Calculated properties

Crystal, Space group, System, Functional, Remark, Result, measured
MgHg₄STe₄, "I-4m2, tetragonal", at 3 GPa, PET-OMat-S (machine-learned potential), without LO-TO splitting, top optical phonon 280 cm-1, -
Li2O, Fm-3m, +1% uniaxial strain along [001], GGA-PBEsol, -, density 2.042 g/cm³; mean distance to the nearest neighbour 1.991 Å; shortest distance from Li to its first shell of neighbours 1.991 Å; longest distance from Li to its first shell of neighbours 1.991 Å; mean transverse strain -0.088 %, unstrained Li2O (Fm-3m): density = 2013 kg/m³ (298 K)
In₃Ga₂As₂Bi₃, "R3m, rhombohedral", -, GGA-PBEsol, -, volume 31 Å³/atom, -
Al2ZrO5, Cmcm, -, r²SCAN, -, volume 11 Å³/atom, -
CaPdNiP₂, "I-4m2, tetragonal", +3.6% uniaxial strain along [001], r²SCAN, -, lowest optical phonon at the zone centre (negative if imaginary) 75.80 cm⁻¹, -
Sr4ZnIn, P4/mmm, -, optB88-vdW, -, energy of formation -0.3 eV/atom, -
Hg₄SSeTe₂, "I-42m, tetragonal", +2.4% uniaxial strain along [110], GGA-PBEsol, without LO-TO splitting, top optical phonon 229 cm-1, -
ZrNbRu2, Fm-3m, -, GGA-PBEsol, -, energy of formation -0.4 eV/atom, -
LaAlSeS, Pm, -, GGA-PBEsol, -, volume 22 Å³/atom, -
Ga₃AlP₂Sb₂, "P3m1, trigonal", -, r²SCAN, -, energy of formation -0.3 eV/atom, -
Ta₃W, "P4/mmm, tetragonal", -, r²SCAN, -, elastic constant C13 181.2 GPa; elastic constant C33 330.0 GPa; elastic constant C44 77.93 GPa; Poisson's ratio (Hill average) 0.350; longitudinal speed of sound in a polycrystal 4.384 km/s; transverse speed of sound in a polycrystal 2.108 km/s, -
La₂Y₂GePTe₂, "P2/m, monoclinic", -, r²SCAN, -, energy of formation -1.7 eV/atom, -